Computed values

Mg1 O3 Sn1 [C2/m], on the lattice of CdSnO3
functional: DFT-PBEsol
average nearest-neighbour interatomic distance: 2.052 Å
average Mg-site bond length (4 nearest neighbors): 2.058 Å

Br4 Cd1 Zn1, free-standing 2D crystal
functional: DFT-PBEsol
average nearest-neighbour interatomic distance: 2.640 Å
z_max − z_min of the atomic positions: 3.069 Å
unit-cell parameter a: 3.830 Å
b lattice parameter: 6.689 Å
average Br-site bond length (3 nearest neighbors): 2.687 Å